PET-OMAD-S (machine-learned potential) run on GaAl2BN4 [P3m1] finished: lowest zone-center optical phonon frequency (negative if imaginary) = 125.6 1/cm
WC run on half-Heusler BiCoHf [F-43m] finished: lowest zone-center optical phonon frequency (negative if imaginary) = 152.2 1/cm
DFT-PBEsol run on rhombohedral ordered Sc0.5In0.5N [R-3m], +2.4% biaxial strain in the (0001) plane finished: lowest zone-center optical phonon frequency (negative if imaginary) = 124.7 1/cm
MACE-MPA-0 (machine-learned potential) run on cubic ordered Hf0.25Zr0.75S2 [P-43m] finished: lowest zone-center optical phonon frequency (negative if imaginary) = 11.36 1/cm
SevenNet-0 (machine-learned potential) run on gallium nitride, at 10 GPa finished: lowest zone-center optical phonon frequency (negative if imaginary) = 133.2 1/cm
PET-MAD-S 1.6 (machine-learned potential) run on cubic sodium molybdenum nitride NaMoN3 [Pm-3m] finished: lowest zone-center optical phonon frequency (negative if imaginary) = -331.8 1/cm
PET-OMAD-S (machine-learned potential) run on orthorhombic zirconium niobium nitride ZrNb7N8 [Cmmm] finished: lowest zone-center optical phonon frequency (negative if imaginary) = -225.7 1/cm
GFN1-xTB (tight binding) run on zinc-blende InAs [F-43m], +2.4% biaxial strain in the (111) plane finished: lowest zone-center optical phonon frequency (negative if imaginary) = 215.9 1/cm
MACE-MPA-0 (machine-learned potential) run on orthorhombic titanium tantalum carbide TiTaC2 [Pmmn], +0.8% uniaxial strain along [100] finished: lowest zone-center optical phonon frequency (negative if imaginary) = 119.4 1/cm
PET-OMat-S+D3(BJ) (machine-learned potential) run on trigonal tellurium [P3121], -1.6% biaxial strain in the (0001) plane finished: lowest zone-center optical phonon frequency (negative if imaginary) = 78.54 1/cm
DFT-PBEsol run on hexagonal zirconium nitride [P63/mmc], +0.5% uniaxial strain along [0001] finished: lowest zone-center optical phonon frequency (negative if imaginary) = 123.5 1/cm
GFN1-xTB (tight binding) run on orthorhombic AlB7As8 [Pmm2] (remark: doubtful: it relaxed to a cell whose proportions differ from the given one's by over 8%) finished: lowest zone-center optical phonon frequency (negative if imaginary) = -366.9 1/cm